DFT results

a Si dangling bond (backed by two Ge and one O) near the interface of HfO2/SiO2 on Si0.75Ge0.25(001) strained to Si, 0.4 Å into the Si0.75Ge0.25 from interface 4, the lower (001) face of Si0.75Ge0.25 against SiO2, total charge 0, reaction: Si-H → bare Si + H on a nearby anion
functional: r2SCAN + transition-state theory with a kT/h prefactor
remark: one path at one site in one model; the same calculation in HSE06 missed its lab check
log10 of the ZPE-corrected forward rate constant in s⁻¹ at 125 °C: -19.6
log10 of the ZPE-corrected forward rate constant in s⁻¹ at 400 °C: -6.1

undercoordinated As with one dangling bond, two bonds to Ga and one to Al near the interface of Al$_{2}$O$_{3}$-capped, As-terminated GaAs(001), 1.0 Å into the GaAs from interface 2, the lower As-terminated (001) face of GaAs against Al2O3, total charge 0, reaction: As-H → bare As + H in a nearby bond
functional: r2SCAN + transition-state theory with a kT/h prefactor
remark: one path at one site in one model; the bonds that change differ from those named; not checked against measurements
log10 of the ZPE-corrected forward rate constant in s⁻¹ at 125 °C: -6.1
log10 of the ZPE-corrected forward rate constant in s⁻¹ at 400 °C: 1.9

a Si dangling bond (backed by two O and one Si) near the interface of SiO2 on Si(110), 1.4 Å into the amorphous SiO2 from interface 1, total charge +1, reaction: Si-H + H on an anion → bare Si + H2
functional: HISS + transition-state theory with a kT/h prefactor
remark: one path at one site in one model; the same calculation in HSE06 missed its lab check
log10 of the ZPE-corrected forward rate constant in s⁻¹ at 125 °C: 7.7
log10 of the ZPE-corrected forward rate constant in s⁻¹ at 400 °C: 10.1
zero-point-corrected log10 of the reverse reaction rate in s⁻¹ at 125 °C: 8.0
zero-point-corrected log10 of the reverse reaction rate in s⁻¹ at 400 °C: 10.2

•Si≡Si_3 centre near the interface of Si(001)/SiO$_{2}$/HfO$_{2}$, 0.6 Å into the Si from interface 4, the lower (001) face of Si against SiO2, total charge 0, reaction: Si-F + H2O → Si-OH + HF
functional: HSE06 + transition-state theory with a kT/h prefactor
remark: one path at one site in one model; not checked against measurements
log10 of the ZPE-corrected forward rate constant in s⁻¹ at 125 °C: -3.3
log10 of the ZPE-corrected forward rate constant in s⁻¹ at 400 °C: 3.6
zero-point-corrected log10 of the reverse reaction rate in s⁻¹ at 125 °C: 0.6
zero-point-corrected log10 of the reverse reaction rate in s⁻¹ at 400 °C: 5.8

As dangling bond with one As, one Ga and one In back-bond near the Al$_{2}$O$_{3}$/As-terminated In$_{0.5}$Ga$_{0.5}$As(001) interface, 1.3 Å into the In0.5Ga0.5As from interface 1, the upper As-terminated (001) face of In0.5Ga0.5As against Al2O3, total charge 0, reaction: As-H → bare As + H in a nearby bond
functional: RPBE + transition-state theory with a kT/h prefactor
remark: one path at one site in one model; the bonds that change differ from those named; a higher saddle may be missing; not checked against measurements
log10 of the ZPE-corrected forward rate constant in s⁻¹ at 125 °C: 1.2
log10 of the ZPE-corrected forward rate constant in s⁻¹ at 400 °C: 6.2
zero-point-corrected log10 of the reverse reaction rate in s⁻¹ at 125 °C: 5.5
zero-point-corrected log10 of the reverse reaction rate in s⁻¹ at 400 °C: 8.8

regular In-O bond near the a-HfO$_{2}$/a-InGaZn$_{4}$O$_{7}$ interface, 0.7 Å into the amorphous InGaZn4O7 from interface 2, total charge 0, reaction: In-O + H2 → In-H + H-O
functional: r2SCAN + transition-state theory with a kT/h prefactor
remark: one path at one site in one model; not checked against measurements
log10 of the ZPE-corrected forward rate constant in s⁻¹ at 125 °C: -5.1
log10 of the ZPE-corrected forward rate constant in s⁻¹ at 400 °C: 2.5
zero-point-corrected log10 of the reverse reaction rate in s⁻¹ at 125 °C: -2.0
zero-point-corrected log10 of the reverse reaction rate in s⁻¹ at 400 °C: 4.3

Si-centred dangling bond with mixed Si₂Ge back-bonding in HfO$_{2}$/SiO$_{2}$/Si$_{0.5}$Ge$_{0.5}$(001) strained to Si, 0.6 Å into the Si0.5Ge0.5 from interface 4, the lower (001) face of Si0.5Ge0.5 against SiO2, total charge 0, reaction: Si• + H2 → Si-H + H
functional: HSE06 + transition-state theory with a kT/h prefactor
remark: one path at one site in one model; the released atom ends up bonded, not free; more than one step, with one saddle converged; this method missed its lab check
log10 of the ZPE-corrected forward rate constant in s⁻¹ at 125 °C: 2.0
log10 of the ZPE-corrected forward rate constant in s⁻¹ at 400 °C: 6.7

O vacancy near the amorphous HfO$_{2}$/amorphous InGaZnO$_{4}$ interface, 0.1 Å into the amorphous InGaZnO4 from interface 2, total charge +2, reaction: H in the O vacancy + H on a nearby anion → the vacancy + H2
functional: HISS + transition-state theory with a kT/h prefactor
remark: one path at one site in one model; the reactants have a lower arrangement; not checked against measurements
log10 of the ZPE-corrected forward rate constant in s⁻¹ at 125 °C: 4.0
log10 of the ZPE-corrected forward rate constant in s⁻¹ at 400 °C: 7.9

near-interface Ge dangling-bond defect backed by one Ge and two Si at SiO$_{2}$ on relaxed Si$_{0.25}$Ge$_{0.75}$(001), 1.4 Å into the Si0.25Ge0.75 from interface 1, total charge 0, reaction: Ge• + H2 → Ge-H + H
functional: r2SCAN + transition-state theory with a kT/h prefactor
remark: one path at one site in one model; the released atom ends up bonded, not free; the same calculation in HSE06 missed its lab check
log10 of the ZPE-corrected forward rate constant in s⁻¹ at 125 °C: -2.3
log10 of the ZPE-corrected forward rate constant in s⁻¹ at 400 °C: 4.1
zero-point-corrected log10 of the reverse reaction rate in s⁻¹ at 125 °C: 1.0
zero-point-corrected log10 of the reverse reaction rate in s⁻¹ at 400 °C: 6.1

regular O atom near the a-Al$_{2}$O$_{3}$/a-InGaZn$_{4}$O$_{7}$ interface, 3.8 Å into the amorphous InGaZn4O7 from interface 2, total charge +1, reaction: among the atoms of O-H, a step that breaks Zn-O, Zn-O and O-H and forms Zn-O and O-H
functional: HISS + transition-state theory with a kT/h prefactor
remark: one path at one site in one model; a more direct path may be much lower; not checked against measurements
log10 of the ZPE-corrected forward rate constant in s⁻¹ at 125 °C: 0.0
log10 of the ZPE-corrected forward rate constant in s⁻¹ at 400 °C: 5.5
zero-point-corrected log10 of the reverse reaction rate in s⁻¹ at 125 °C: 4.7
zero-point-corrected log10 of the reverse reaction rate in s⁻¹ at 400 °C: 8.3

Si3≡C• dangling bond near the SiO$_{2}$/4H-SiC(11$\bar{2}$0) interface, 0.8 Å into the 4H-SiC from interface 1, total charge 0, reaction: C• + H2 → C-H + H
functional: LC-ωPBE + transition-state theory with a kT/h prefactor
remark: one path at one site in one model; the same calculation in HSE06 missed its lab check
log10 of the ZPE-corrected forward rate constant in s⁻¹ at 125 °C: 9.1
log10 of the ZPE-corrected forward rate constant in s⁻¹ at 400 °C: 10.9
zero-point-corrected log10 of the reverse reaction rate in s⁻¹ at 125 °C: 5.8
zero-point-corrected log10 of the reverse reaction rate in s⁻¹ at 400 °C: 8.9

regular O atom near the a-HfO$_{2}$/a-In$_{2}$O$_{3}$ interface, 6.5 Å into the amorphous In2O3 from interface 1, total charge +1, reaction: O-H → H on another O, sought towards the channel's middle
functional: HSE06 + transition-state theory with a kT/h prefactor
remark: one path at one site in one model; the reactants have a lower arrangement; not checked against measurements
log10 of the ZPE-corrected forward rate constant in s⁻¹ at 125 °C: 7.9
log10 of the ZPE-corrected forward rate constant in s⁻¹ at 400 °C: 10.2

O dangling bond (backed by one Si) near the interface of SiO2 on Si0.75Ge0.25(001) strained to Si, 5.3 Å into the amorphous SiO2 from interface 1, total charge 0, reaction: O-H + H′2 → O-H′ + HH′
functional: HSE06 + transition-state theory with a kT/h prefactor
remark: one path at one site in one model; the reactants have a lower arrangement; this method missed its lab check
log10 of the ZPE-corrected forward rate constant in s⁻¹ at 125 °C: -21.7
log10 of the ZPE-corrected forward rate constant in s⁻¹ at 400 °C: -7.3

regular O atom near the a-Al$_{2}$O$_{3}$/a-InGaZnO$_{4}$ interface, 6.4 Å into the amorphous InGaZnO4 from interface 1, total charge +1, reaction: among the atoms of O-H, a step that breaks In-O, Zn-O and O-H and forms Zn-O and O-H
functional: HISS + transition-state theory with a kT/h prefactor
remark: one path at one site in one model; a more direct path may be much lower; not checked against measurements
log10 of the ZPE-corrected forward rate constant in s⁻¹ at 125 °C: 5.0
log10 of the ZPE-corrected forward rate constant in s⁻¹ at 400 °C: 8.5
zero-point-corrected log10 of the reverse reaction rate in s⁻¹ at 125 °C: 8.6
zero-point-corrected log10 of the reverse reaction rate in s⁻¹ at 400 °C: 10.6

Si dangling bond back-bonded to three Si atoms near the Si$_{2}$N$_{2}$O/Si(001) interface, 1.0 Å into the Si from interface 2, total charge 0, reaction: Si-H → bare Si + H on a nearby anion
functional: RPBE + transition-state theory with a kT/h prefactor
remark: one path at one site in one model; the same calculation in HSE06 missed its lab check
log10 of the ZPE-corrected forward rate constant in s⁻¹ at 125 °C: -18.9
log10 of the ZPE-corrected forward rate constant in s⁻¹ at 400 °C: -5.7
zero-point-corrected log10 of the reverse reaction rate in s⁻¹ at 125 °C: -2.9
zero-point-corrected log10 of the reverse reaction rate in s⁻¹ at 400 °C: 3.8

an O vacancy near the interface of amorphous Al2O3 on ZnO(11-20), 0.5 Å into the amorphous Al2O3 from interface 1, total charge +2, reaction: H in the O vacancy + H on a nearby anion → the vacancy + H2
functional: HSE06 + transition-state theory with a kT/h prefactor
remark: one path at one site in one model; not checked against measurements
log10 of the ZPE-corrected forward rate constant in s⁻¹ at 125 °C: 4.3
log10 of the ZPE-corrected forward rate constant in s⁻¹ at 400 °C: 8.1

undercoordinated In with one dangling bond, two bonds to As and one to O near the interface of HfO$_{2}$-capped, In-terminated InAs(001), 0.3 Å into the InAs from interface 1, the upper cation-terminated (001) face of InAs against HfO2, total charge 0, reaction: In• + H2 → In-H + H
functional: HISS + transition-state theory with a kT/h prefactor
remark: one path at one site in one model; the released atom ends up bonded, not free; not checked against measurements
log10 of the ZPE-corrected forward rate constant in s⁻¹ at 125 °C: -4.2
log10 of the ZPE-corrected forward rate constant in s⁻¹ at 400 °C: 3.0
zero-point-corrected log10 of the reverse reaction rate in s⁻¹ at 125 °C: 9.1
zero-point-corrected log10 of the reverse reaction rate in s⁻¹ at 400 °C: 10.9

threefold-coordinated Ga atom with one dangling bond and three N neighbours, near the interface between Al$_{2}$O$_{3}$ and Al$_{0.25}$Ga$_{0.75}$N(0001), 0.9 Å into the Al0.25Ga0.75N from interface 1, the Ga face, (0001), of Al0.25Ga0.75N against Al2O3, total charge 0, reaction: Ga-H + H′2 → Ga-H′ + HH′
functional: RPBE + transition-state theory with a kT/h prefactor
remark: one path at one site in one model; not checked against measurements
log10 of the ZPE-corrected forward rate constant in s⁻¹ at 125 °C: 0.0
log10 of the ZPE-corrected forward rate constant in s⁻¹ at 400 °C: 5.5
zero-point-corrected log10 of the reverse reaction rate in s⁻¹ at 125 °C: -5.3
zero-point-corrected log10 of the reverse reaction rate in s⁻¹ at 400 °C: 2.4

an O vacancy near the interface of amorphous SiO2 on amorphous InGaZnO4 (model 2), 1.2 Å into the amorphous InGaZnO4 from interface 1, total charge +2, reaction: H in the O vacancy + H on a nearby anion → the vacancy + H2
functional: r2SCAN + transition-state theory with a kT/h prefactor
remark: one path at one site in one model; the reactants have a lower arrangement; not checked against measurements
log10 of the ZPE-corrected forward rate constant in s⁻¹ at 125 °C: 2.8
log10 of the ZPE-corrected forward rate constant in s⁻¹ at 400 °C: 7.2

Si dangling bond back-bonded to three N atoms near the interface of Si$_{3}$N$_{4}$ on the polar faces of GaN, 1.0 Å into the amorphous Si3N4 from interface 2, the N face, (000-1), of GaN against Si3N4, total charge 0, reaction: Si• + H2 → Si-H + H
functional: r2SCAN+rVV10 + transition-state theory with a kT/h prefactor
remark: one path at one site in one model; not checked against measurements
log10 of the ZPE-corrected forward rate constant in s⁻¹ at 125 °C: 7.7
log10 of the ZPE-corrected forward rate constant in s⁻¹ at 400 °C: 10.1

an O vacancy near the interface of SiO2 on the polar faces of GaN, 3.0 Å into the amorphous SiO2 from interface 1, the Ga face, (0001), of GaN against SiO2, total charge 0, reaction: Si-Si + H2 → Si-H + H-Si
functional: RPBE + transition-state theory with a kT/h prefactor
remark: one path at one site in one model; may include a change elsewhere in the stack; not checked against measurements
log10 of the ZPE-corrected forward rate constant in s⁻¹ at 125 °C: -19.7
log10 of the ZPE-corrected forward rate constant in s⁻¹ at 400 °C: -6.1
zero-point-corrected log10 of the reverse reaction rate in s⁻¹ at 125 °C: -16.3
zero-point-corrected log10 of the reverse reaction rate in s⁻¹ at 400 °C: -4.1

O vacancy near the amorphous HfO$_{2}$/amorphous InGa$_{3}$Zn$_{2}$O$_{8}$ interface, 2.0 Å into the amorphous HfO2 from interface 1, total charge +1, reaction: H in the O vacancy → the vacancy + H on a nearby anion
functional: r2SCAN + transition-state theory with a kT/h prefactor
remark: one path at one site in one model; may include a change elsewhere in the stack; not checked against measurements
log10 of the ZPE-corrected forward rate constant in s⁻¹ at 125 °C: -6.5
log10 of the ZPE-corrected forward rate constant in s⁻¹ at 400 °C: 1.7

O vacancy near the interface of m-HfO$_{2}$(001) on a-SiO$_{2}$, 0.2 Å into the monoclinic HfO2 from interface 1, total charge 0, reaction: the O vacancy + H2 → 2 H on its cations
functional: HISS + transition-state theory with a kT/h prefactor
remark: one path at one site in one model; not checked against measurements
log10 of the ZPE-corrected forward rate constant in s⁻¹ at 125 °C: 1.5
log10 of the ZPE-corrected forward rate constant in s⁻¹ at 400 °C: 6.4
zero-point-corrected log10 of the reverse reaction rate in s⁻¹ at 125 °C: -10.9
zero-point-corrected log10 of the reverse reaction rate in s⁻¹ at 400 °C: -0.9

regular Al-O bond near the a-HfO$_{2}$/a-Al$_{2}$O$_{3}$ interface, 0.3 Å into the amorphous Al2O3 from interface 2, total charge 0, reaction: among the atoms of Al-O + H2, a step that breaks H-H and forms Hf-H, Hf-H and O-H
functional: HSE06 + transition-state theory with a kT/h prefactor
remark: one path at one site in one model; a more direct path may be much lower; not checked against measurements
log10 of the ZPE-corrected forward rate constant in s⁻¹ at 125 °C: -3.9
log10 of the ZPE-corrected forward rate constant in s⁻¹ at 400 °C: 3.2
zero-point-corrected log10 of the reverse reaction rate in s⁻¹ at 125 °C: 7.7
zero-point-corrected log10 of the reverse reaction rate in s⁻¹ at 400 °C: 10.1